{"formula": "V2TaTiC4", "sg": "P2/c", "case": "2 + 2 superlattice", "xc": "SevenNet-l3i5 (machine-learned potential)", "bulk modulus B_0 [GPa]": 287}
{"formula": "cubic AlP", "xc": "DFT-PBEsol", "bulk modulus B_0 [GPa]": 87, "experiment": "bulk modulus = 95 GPa"}
{"formula": "Al2Ga2AsP2Sb", "sg": "Pm, #6", "xc": "PET-MAD-S 1.6 (machine-learned potential)", "bulk modulus B_0 [GPa]": 67}
{"formula": "Ag2Th", "sg": "P6/mmm, #191", "xc": "DFT-PBEsol", "bulk modulus B_0 [GPa]": 98}
{"formula": "Sc2YLaO6", "sg": "P-6m2, #187", "case": "superlattice with a 2 + 2 repeat", "xc": "MACE-MPA-0 (machine-learned potential)", "bulk modulus B_0 [GPa]": 141}
{"formula": "CsSnBrCl2", "sg": "P4/mmm", "xc": "PET-OMAD-S (machine-learned potential)", "bulk modulus B_0 [GPa]": 24}
{"formula": "GaInSb2", "sg": "P3m1, #156", "case": "superlattice with a 1 + 1 repeat", "xc": "DFT-PBEsol", "bulk modulus B_0 [GPa]": 46}
{"formula": "Mg6SSe5", "sg": "Cm", "xc": "PET-OMat-S (machine-learned potential)", "bulk modulus B_0 [GPa]": 46}
{"formula": "Zn2CdMgO4", "sg": "P4/mmm, #123", "case": "superlattice with a 1 + 1 repeat", "xc": "SevenNet-l3i5 (machine-learned potential)", "bulk modulus B_0 [GPa]": 151}
{"formula": "AgNaCl2", "sg": "P4/mmm, #123", "case": "superlattice with a 1 + 1 repeat", "xc": "DFT-PBE", "bulk modulus B_0 [GPa]": 33}
{"formula": "ZnMg2As2", "sg": "P-4m2, #115", "xc": "PET-OMat-S (machine-learned potential)", "bulk modulus B_0 [GPa]": 61}
{"formula": "Al2Co4TiTa", "sg": "P4/mmm, #123", "case": "superlattice with a 1 + 1 repeat", "xc": "PET-OMat-S (machine-learned potential)", "bulk modulus B_0 [GPa]": 176}
{"formula": "CuAu-ordered Ga2SbAs", "sg": "P-4m2", "case": "1 + 1 superlattice", "xc": "DFT-r2SCAN", "remark": "doubtful: the k-mesh, or the interpolation on it, may be too coarse", "bulk modulus B_0 [GPa]": 61}
{"formula": "Ba2F2BrCl", "sg": "P2_1/m, #11", "case": "superlattice with a 2 + 2 repeat", "xc": "PET-MAD-S 1.6 (machine-learned potential)", "bulk modulus B_0 [GPa]": 42}
{"formula": "Ta2NbTiSi8", "sg": "C222, #21", "case": "superlattice with a 1 + 1 repeat", "xc": "PET-OMAD-S (machine-learned potential)", "bulk modulus B_0 [GPa]": 163}
{"formula": "Hf4H7O", "sg": "P-43m, #215", "xc": "SevenNet-l3i5 (machine-learned potential)", "bulk modulus B_0 [GPa]": 175}